Calculated properties

compound & system & theory & remark & result \\
\hline
slab model of the monoclinic ZrO$_{2}$ (-101) surface (P21/c, free-standing, 8 cation layers) & with 1 HF taken up on each face per 35 Å² cell & r2SCAN+rVV10 & not checked against measurements & average net cation charge from Bader analysis in cation layer 1 from the surface, mean of both surfaces 2.67 e; average net cation charge from Bader analysis in cation layer 2 from the surface, mean of both surfaces 2.68 e; average net cation charge from Bader analysis in cation layer 3 from the surface, mean of both surfaces 2.67 e; average net cation charge from Bader analysis in cation layer 4 from the surface, mean of both surfaces 2.67 e \\
vacuum-separated HfO$_{2}$ (110) slab containing 8 cation planes and constructed from the non-centrosymmetric orthorhombic structure (space group Pca2_1) & polar axis c, with 1 × (O added as a peroxide) on each face per 36 Å² cell & r2SCAN+rVV10 & not checked against measurements & average net cation charge from Bader analysis in cation layer 1, counted from the termination with the higher vacuum level 2.60 e; average net cation charge from Bader analysis in cation layer 2, counted from the termination with the higher vacuum level 2.64 e; average net cation charge from Bader analysis in cation layer 3, counted from the termination with the higher vacuum level 2.67 e; average net cation charge from Bader analysis in cation layer 4, counted from the termination with the higher vacuum level 2.66 e; average net cation charge from Bader analysis in cation layer 5, counted from the termination with the higher vacuum level 2.66 e; average net cation charge from Bader analysis in cation layer 6, counted from the termination with the higher vacuum level 2.66 e \\